[DFT-PBEsol] Cs2SeF2Cl4 [I4/mmm], neutral Se vacancy, 36-atom cell (remark: doubtful: the moment doesn't fit the electron count, so bands are partly filled on this k-mesh): net spin magnetization integrated over the cell = 3.85 μB, highest spin moment of any atom = 0.620 μB
[AM05] BaCo2F6 [P-31m], Mn replacing Co, 1 in 6: net spin magnetization integrated over the cell = 20 μB, highest spin moment of any atom = 4.594 μB